formula  space group  system  method  result
AgCu2PS4  Pmn21  -  GW (G0W0 from HSE06)  calculated minimum direct band gap 2.554 eV
AlSr₂AsO₆  Fm-3m  uniaxial strain ∥ [111]: -1%  r²SCAN+D3(BJ)-ATM  volume 11 Å³/atom